First-principles data

optB88-vdW//r2SCAN+rVV10 run on Si(100)-2×1 fully covered by H–Si–Si–NH2 dimers with the same orientation along the row, reaction [C4H9S]* + MoCl5 → Cl* + [C4H9S]MoCl4 at a full inhibitor layer of butanethiol (bound by BuSH + NH2* → C4H9S* + NH3; 3.4 per nm²), less one molecule per cell,, 1.18 nm² supercell (remark: not checked against measurements; an unconfirmed saddle) finished: transition-state energy (relative to the separated reactants) = -0.41 eV, activation barrier (from the adsorbed state) = 0.98 eV
transition-state theory on ωB97M-V//r2SCAN+rVV10 run on amorphous HfO2 with 6.7 OH per nm², reaction Si(nPr)Cl3 → Si(nPr)Cl2* + Cl* (Si(nPr)Cl3 = trichloro(propyl)silane), 1.19 nm² cell, gas at 10 Pa (remark: r2SCAN+rVV10 missed its lab check on sticking probabilities; a lower path may exist; includes a rearrangement of the surface; one patch of a glass that a learned potential made; other bonds change too; with estimated vibrations) finished: log10 of the rate constant of the reaction from the adsorbed state in s⁻¹ (250 °C) = 7.6
ωB97M-V//r2SCAN+rVV10 run on β-Si3N4(0001) surface terminated with 6.0 Si-H and 6.0 NH groups per nm², reaction Ru(dmbd)(CO)3 → Ru(dmbd)(CO)2* + CO (Ru(dmbd)(CO)3 = tricarbonyl(2,3-dimethylbutadiene)ruthenium), 1.50 nm² supercell (remark: r2SCAN+rVV10 missed its lab check on barriers) finished: activation barrier (from the adsorbed state) = 2.33 eV, transition-state energy (relative to the separated reactants) = 1.62 eV
optB88-vdW//r2SCAN+rVV10 run on amorphous SiO2 surface with an OH density of 4.1 nm⁻², hydridodimethylaluminium adsorbed, 1.45 nm² supercell (remark: not checked against measurements; one patch of a glass that a learned potential made; the slab has a lower form) finished: molecular adsorption energy (negative if bound) = -1.30 eV
transition-state theory on r2SCAN+rVV10 run on bare Cu(111), reaction Ta(NtBu)(NMe2)3 → C10H26N4Ta* + H* (by C-H scission; Ta(NtBu)(NMe2)3 = (tert-butylimido)tris(dimethylamido)tantalum) at a full inhibitor layer of aniline (bound by aniline → C6H6N* + ½ H2; 5.4 per nm²), 1.48 nm² cell, gas at 10 Pa (remark: not checked against measurements; a surface atom is drawn up, over an unknown barrier; from a constrained structure, not a true saddle; with estimated vibrations) finished: log10 of the prefactor of the reaction from the adsorbed state in s⁻¹ (250 °C) = 11.1, log10 of the rate constant of the reaction from the adsorbed state in s⁻¹ (250 °C) = -19.7
RPBE//r2SCAN+rVV10 run on bare Ru(0001), full inhibitor layer of (tert-butyl)(dimethylamino)dimethylsilane (bound by SiMe2(tBu)(NMe2) → SiC8H20N* + ½ H2), 1.57 nm² cell, 1.9 molecules per nm² (remark: r2SCAN+rVV10 missed its lab check on layers' densities and losses) finished: mean reaction energy per molecule = 1.24 eV
r2SCAN+rVV10 run on clean (110) surface of tungsten, tetrakis(dimethylamido)hafnium adsorbed on a full inhibitor layer of (3-aminopropyl)triethoxysilane (bound by APTES → SiC7H18NO2* + C2H5O*; 1.3 per nm²), less one molecule per cell,, 1.48 nm² supercell (remark: not checked against measurements; the inhibitors move aside, over an unknown barrier) finished: molecular adsorption energy (negative if bound) = -2.53 eV
transition-state theory on rev-vdW-DF2//r2SCAN+rVV10 run on bare TiN(100) slab, reaction Si2Cl6 → SiCl3* + SiCl3* at a full inhibitor layer of butanethiol (bound by BuSH → C4H9S* + ½ H2; 5.6 per nm²), less one molecule per cell,, lateral cell area 1.78 nm², under 10 Pa of gas (remark: not checked against measurements; from a constrained structure, not a true saddle; the final products' energy is unknown; the reference layer relaxed to a lower form; with estimated vibrations) finished: log10 of the net rate per site in s⁻¹, ignoring competing reactions (250 °C) = -31.4, log10 of the net rate per site in s⁻¹, ignoring competing reactions (400 °C) = -24.7, log10 of the net rate per site in s⁻¹, ignoring competing reactions (550 °C) = -20.4